DFT results

## shorted MFM stack of RuAl(110)/o-Hf$_{0.5}$Zr$_{0.5}$O$_2$(001) (Pca21)/RuAl(110), 8 cation planes thick, ordered alloy, CsCl-type RuAl strained to fit the film, abrupt single-domain model, polarization counted from cubic fluorite, with 1/2 O removed and 1/2 F added for each outermost cation at its top interface, polarized toward the top interface, at the interface that the polarization points toward
r2SCAN+rVV10 results
remark: not checked against measurements; the film reconstructed here
areal density of contacts between zirconium in the film and aluminum in the electrode: 7.6 per nm²
minimum distance between Zr in the film and Al in the electrode: 2.86 angstrom
average Zr–Al contact length (Zr in the film, Al in the electrode): 3.23 angstrom
areal density of contacts between hafnium in the film and aluminum in the electrode: 5.0 per nm²
minimum distance between Hf in the film and Al in the electrode: 2.88 angstrom
average Hf–Al contact length (Hf in the film, Al in the electrode): 3.05 angstrom

## shorted capacitor of polar (Pca21) Hf0.5Zr0.5O2 (001) on Ti-ended TiN(111) and under RuAl(110), 8 cation planes thick, ordered alloy, rock-salt TiN and CsCl-type RuAl strained to fit the film, abrupt single-domain model, polarization counted from cubic fluorite, polarized away from the top interface, at the interface that the polarization points away from
r2SCAN+rVV10 results
remark: not checked against measurements; the film became distorted at an interface
areal density of contacts between zirconium in the film and aluminum in the electrode: 2.5 per nm²
minimum distance between Zr in the film and Al in the electrode: 2.93 angstrom
average Zr–Al contact length (Zr in the film, Al in the electrode): 2.95 angstrom
areal density of contacts between hafnium in the film and aluminum in the electrode: 5.0 per nm²
minimum distance between Hf in the film and Al in the electrode: 3.06 angstrom
average Hf–Al contact length (Hf in the film, Al in the electrode): 3.22 angstrom